Computed values

Within r²SCAN, Li<sub>3</sub>PaZr<sub>2</sub>Se<sub>6</sub> [C2/m] is found to have an E<sub>form</sub> of -1.5 eV/atom.
C<sub>15</sub>H<sub>12</sub>Ag<sub>2</sub>N<sub>4</sub>O<sub>6</sub>S [P-1] was studied in r2SCAN+rVV10, where its E<sub>form</sub> equals -0.1 eV/atom.
Within r²SCAN, La<sub>14</sub>AlSn [P4/mmm] is found to have an E<sub>form</sub> of -0.2 eV/atom.
K<sub>2</sub>Pd(SCN)<sub>4</sub> [P2<sub>1</sub>/c] was studied in r²SCAN, where its E<sub>form</sub> equals -0.2 eV/atom.
ScZr<sub>2</sub>Cu [Immm] was studied in r²SCAN, where its E<sub>form</sub> equals -0.1 eV/atom.
Within r2SCAN+rVV10, BiTi<sub>2</sub>Se<sub>6</sub> [C2/m] is found to have an E<sub>form</sub> of -0.9 eV/atom.
Within r2SCAN+U, CsCePdCl<sub>6</sub> [C2] is found to have an E<sub>form</sub> of -1.9 eV/atom.
Within r²SCAN, NaPb [I4<sub>1</sub>/acd] is found to have an E<sub>form</sub> of -0.3 eV/atom. Experiment gives it a formation enthalpy of -45.9 kJ/mol (298 K).
Within r²SCAN, NaCl-type ErS is found to have an E<sub>form</sub> of -2.2 eV/atom.
Rb<sub>6</sub>OI<sub>2</sub>Cl<sub>2</sub> [C2/m] was studied in r2SCAN+rVV10, where its E<sub>form</sub> equals -1.7 eV/atom.
ThMn<sub>12</sub> [I-4m2] was studied in r²SCAN, where its E<sub>form</sub> equals 0.0 eV/atom.
Within r²SCAN, Sm<sub>3</sub>Sb<sub>5</sub>O<sub>12</sub> [I-43m] is found to have an E<sub>form</sub> of -2.4 eV/atom.
Within r2SCAN+U, Mn<sub>7</sub>(HPO<sub>4</sub>)<sub>4</sub>(PO<sub>4</sub>)<sub>2</sub> [P-1] is found to have an E<sub>form</sub> of -2.3 eV/atom.
TlHP<sub>2</sub>O<sub>6</sub> [P-1] was studied in r²SCAN, where its E<sub>form</sub> equals -1.9 eV/atom.
MoFe<sub>3</sub>Ni<sub>12</sub> [P4/mmm] was studied in r²SCAN, where its E<sub>form</sub> equals -0.1 eV/atom.
C<sub>18</sub>H<sub>20</sub>N<sub>4</sub>O<sub>6</sub> [P-1] was studied in r2SCAN+rVV10, where its E<sub>form</sub> equals -0.3 eV/atom.